compound & symmetry & theory & result \\
\hline
CsHS2O6F2 & C2/c & r2SCAN & electron DOS mass mde 0.57 m0; conduction-band effective DOS at 300 K 1.1e+19 cm⁻³; spacing of the two lowest CBs 1.40 eV; effective hole mass 18 m0; DOS effective mass m*_DOS (holes) 15 m0; VB effective density of states at 300 K 1.5e+21 cm⁻³ \\
AgZn(SeO4)2 & C2/m & r2SCAN & Ag 4d PDOS per atom integrated over occupied states 9.4; VBM-referenced center of mass of the occupied Ag 4d partial DOS -2.66 eV; Zn 3d PDOS per atom integrated over occupied states 9.9; VBM-referenced center of mass of the occupied Zn 3d partial DOS -4.36 eV; Se 4p PDOS per atom integrated over occupied states 1.4; VBM-referenced center of mass of the occupied Se 4p partial DOS -6.09 eV \\
HfNbAs2Te2 & Imm2 & r2SCAN & As–As nearest-neighbor distance 2.65 Å; shortest Nb–As bond length 2.72 Å; shortest Hf–As bond length 2.80 Å; shortest Nb–Te bond length 2.90 Å; shortest Hf–Te bond length 2.93 Å \\
Tl2Ra3O5Cl2 & I4/mmm & HSE06 & theoretical energy gap 0.0 eV \\
CuSnSb2 & I-42d & r2SCAN+rVV10 & average interband contribution to Im(ε) in the 800–2500 nm range 13 \\
ordered Ba0.8Sr0.2F2 & I4/m & HSE06 & theoretical energy gap 8.8 eV \\
C22H18 & P-1 & r2SCAN+rVV10 & CBM effective mass 2.30 m0 \\
Ca6Ge2N & P2_1/c & r2SCAN & electron count per formula unit in the interstitial region 0.52 \\